crystal; case; method; remark; infrared band strength per cell for out-of-plane polarisation [km/mol]
otherwise unpassivated Si(001)-2×1 with one Ge surface layer; band of the bend of SiH bonded to two Ge and Si (one mode per cell) at the reacting site after the step SiH2* → SiH* + H* (bridging neighbouring atoms of two dimers in one row (Ge and Ge)), 2.4 nm² cell; r2SCAN+rVV10; "not checked against measurements; the product may have lower forms"; 0.0
(101) surface of α-cristobalite SiO₂ with 4.9 Q³ silanols/nm²; "band of the bend of OH bonded to Si (mixed with the Si-O stretch of OH bonded to Si; motion of the slab's own bonds; the higher in wavenumber of 2 such; one mode per cell) at the reacting site after the step O-HfCl3* + iPrOH → O-HfCl2(OiPr)* + HCl (earlier: HfCl4 binds at O-H and loses Cl as HCl), 1.6 nm² cell"; rev-vdW-DF2; "not checked against measurements; the product may have lower forms"; 0.0
β-Si₃N₄(0001) (NH₂: 6.0 nm⁻², NH: 6.0 nm⁻²); "band of the scissor of NH2 bonded to Hf and Si (mixed with the scissor of NH2 bonded to Hf; scissor of NH2 bonded to Si; 2 modes per cell) at the reacting site after the step N-HfCl(NH2)2* + NH3 → N-Hf(NH2)3* + HCl (earlier: HfCl4 binds at N-H and loses Cl as HCl, then NH3 replaces the grafted group's Cl with NH2, releasing HCl (twice)), 1.5 nm² cell"; DFT-PBEsol; "not checked against measurements; the product may have lower forms"; 16
amorphous InGaZnO4 with 6.9 OH per nm²; band of the O-H stretch of OH bonded to Ga and In (one mode per cell) at the reacting site after the step O-H* + O-SiH2(NHtBu)* → (O)2SiH2* + tBuNH2 (earlier: SiH2(NHtBu)2 binds at O-H and loses NHtBu as tBuNH2), 1.2 nm² cell; rev-vdW-DF2; "not checked against measurements; one small patch, and a learned potential made the glass; the product may have lower forms"; 4.1
Ru(0001) with no preadsorbed species; "band of the rock of CH3 bonded to N (mixed with the antisymmetric N-C stretch of CH3 bonded to N; the 3rd highest in wavenumber of 3 such; 6 modes per cell) at the reacting site after the step Ti(NMe2)4 → Ti(NMe2)3* + NMe2*, 1.0 nm² cell"; rev-vdW-DF2; "not checked against measurements; the product may have lower forms"; 0.8
hydroxylated m-HfO₂(1̄11) (2.3 terminal OH and 2.3 μ-OH per nm²); "band of the bend of OH bonded to two Hf (the highest in wavenumber of 4 such; one mode per cell) at the reacting site before the step O-H* + O-MoO2Cl* → (O)2MoO2* + HCl (earlier: MoO2Cl2 binds at O-H and loses Cl as HCl), 1.3 nm² cell"; DFT-PBEsol; "not checked against measurements; other bonds also changed, which the equation doesn't show"; 0.0
bare Ir(111); "band of the rock of CH3 bonded to Si (mixed with the antisymmetric Si-C stretch of CH3 bonded to Si; the 2nd highest in wavenumber of 3 such; 2 modes per cell) at the reacting site after the step SiMe3* → SiMe2* + Me* (earlier: SiMe3(NMe2) dissociates at its bond to NMe2), 1.0 nm² cell"; DFT-PBEsol; "not checked against measurements; the product may have lower forms"; 0.1